DFT results

Measurements on SnCdAg2S4 (phase not stated) find a formation enthalpy of -383.3 kJ/mol (298 K). With r²SCAN, we obtain for SnCdAg2S4 (Ama2) a ΔH_f of -0.45 eV atom⁻¹.
Calculations on NbBaSb2 (R-3m) with optB88-vdW (remark: doubtful: it includes the strain energy of another functional's geometry) yield a ΔH_f of -0.39 eV atom⁻¹.
Calculations on ZnCoRhTi (F-43m) with HSE06 yield a ΔH_f of -0.55 eV atom⁻¹.
Calculations on Ir6ZnAl5 (Cmmm) with MS-B86bl (remark: doubtful: it includes the strain energy of another functional's geometry) yield a ΔH_f of -0.89 eV atom⁻¹.
Calculations on Ir3Ni2GeSi4 (Amm2) with BLYP (remark: doubtful: it includes the strain energy of another functional's geometry) yield a ΔH_f of -0.10 eV atom⁻¹.
With r²SCAN, we obtain for SnZn4GeO8 (C2/m) a ΔH_f of -1.74 eV atom⁻¹.
With BLYP+D3(BJ), we obtain for CdK4As2 (R-3m) a ΔH_f of -0.57 eV atom⁻¹.
With PET-OMat-S (machine-learned potential), we obtain for Ga4NAs2Bi (R3m) a ΔH_f of 0.01 eV atom⁻¹.
With r²SCAN, we obtain for Fe2HfGe (Fm-3m) (remark: doubtful) a ΔH_f of -0.19 eV atom⁻¹.
With r²SCAN, we obtain for Ni6Al5Si (Cmmm) a ΔH_f of -0.64 eV atom⁻¹.
Calculations on PdPbSe2O6 (C2/c) with HSE06 yield a ΔH_f of -0.88 eV atom⁻¹.
With HSE06, we obtain for CoRhMnGe (F-43m) (remark: doubtful: it includes the strain energy of another functional's geometry) a ΔH_f of -0.55 eV atom⁻¹.
With r²SCAN+rVV10, we obtain for ScMn2Al4 (I4/mmm) a ΔH_f of -0.38 eV atom⁻¹.
With MS-B86bl, we obtain for Co5MoSi4 (P4/mmm) (remark: doubtful) a ΔH_f of -0.41 eV atom⁻¹.
Calculations on SnCuSc3Se7 (P6_3) with r²SCAN yield a ΔH_f of -1.24 eV atom⁻¹.
Calculations on HgSbAs (R3m) with TM (remark: doubtful: it includes the strain energy of another functional's geometry) yield a ΔH_f of 0.09 eV atom⁻¹.
With r²SCAN, we obtain for Al5TaTi4 (P4/mmm) a ΔH_f of -0.42 eV atom⁻¹.
Calculations on In4YLaCa2Si4 (C2/m) with MACE-MPA-0 (machine-learned potential) yield a ΔH_f of -0.32 eV atom⁻¹.
Calculations on Zn2Cd3Se2Te3 (Imm2) with r²SCAN yield a ΔH_f of -0.62 eV atom⁻¹.
With rev-vdW-DF2, we obtain for NbMo2Se2Te4 (P3m1) a ΔH_f of -0.45 eV atom⁻¹.
With r²SCAN+rVV10, we obtain for C14 Laves phase Cr2Ti a ΔH_f of 0.09 eV atom⁻¹.
With r²SCAN-L, we obtain for Ir2Si (Fm-3m) a ΔH_f of -0.46 eV atom⁻¹.
Calculations on Ga4Rh2Sc (R-3m) with optB88-vdW (remark: doubtful: it includes the strain energy of another functional's geometry) yield a ΔH_f of -0.60 eV atom⁻¹.
Calculations on HfSc2MgO6 (P-6m2) with r²SCAN yield a ΔH_f of -3.47 eV atom⁻¹.
Calculations on KYFeCl6 (P312) with PBEsol yield a ΔH_f of -1.72 eV atom⁻¹.
With PET-OMAD-S (machine-learned potential), we obtain for B4NP2As (P3m1) a ΔH_f of -0.15 eV atom⁻¹.
Calculations on CuGdO2 (R-3m) with r²SCAN yield a ΔH_f of -2.53 eV atom⁻¹.
Calculations on CaO4 (P2/m) with r²SCAN+rVV10 yield a ΔH_f of -1.11 eV atom⁻¹.
Calculations on SnPb5Se4Te2 (Pm) with PET-MAD-S 1.6 (machine-learned potential) yield a ΔH_f of -0.46 eV atom⁻¹.
With RPA@r²SCAN, we obtain for Ni4Nb3 (I4/mmm) a ΔH_f of -0.18 eV atom⁻¹.
With PBEsol, we obtain for ordered ZnSe0.125Te0.875 (Pmm2) a ΔH_f of -0.43 eV atom⁻¹.
With SevenNet-l3i5 (machine-learned potential), we obtain for Mg3OSe2 (Immm) a ΔH_f of -1.48 eV atom⁻¹.